Calculations on one impact of a neutral 50 eV Ar atom on Cl/Si(100)-(2×1) (two Cl per dimer, one on each atom) (incident at 30° from the normal, on a line that passes 1.19 Å from Cl 1.9 Å above the top and 1.03 Å from Si 1.2 Å below the top, slab at 0 K) with r2SCAN (remark: not checked against measurements; one trajectory, not a mean) yield a ΔE from the pre-impact slab and free projectile to the relaxed slab and everything that left it, at rest of 7.07 eV.
With r2SCAN, we obtain for one impact of a neutral 50 eV Xe atom on fluorinated (-111) facet of m-HfO2 carrying 18.3 F per nm² (vertical incidence, aimed 0.1 Å from the highest Hf, line passing 0.54 Å from an F at z = +1.8 Å and 0.10 Å from an Hf at z = 0 (z up from the top), slab 0 K) (remark: not checked against measurements; a longer run might end differently; one trajectory, not a mean; too near zero to tell its sign) a ΔE from the pre-impact slab and free projectile to the relaxed slab and everything that left it, at rest of 1.34 eV.
Calculations on one impact of a neutral 25 eV He atom on clean (100)-oriented tungsten surface (incidence along the surface normal, lateral distance 0.93 Å to an W atom at the top and 1.44 Å to an W atom 1.5 Å below the top, slab temperature 0 K) with PBEsol on r²SCAN geometries (remark: not checked against measurements; one trajectory, not a mean) yield a residual energy change of the relaxed slab with the He and everything it emitted, at rest, versus the pristine slab and the isolated projectile of 5.88 eV.
With RPBE on r²SCAN geometries, we obtain for one impact of a neutral 25 eV Ar atom on α-quartz SiO2(0001) with 9.7 geminal silanols/nm² and 5.6 added HCl/nm² (incident along the normal, on a line that passes 1.41 Å from Cl 2.6 Å above the top and 1.92 Å from H 2.7 Å above the top, slab at 0 K) (remark: not checked against measurements; a longer run might end differently; one trajectory, not a mean; too near zero to tell its sign) a ΔE from the pre-impact slab and free projectile to the relaxed slab and everything that left it, at rest of -0.11 eV.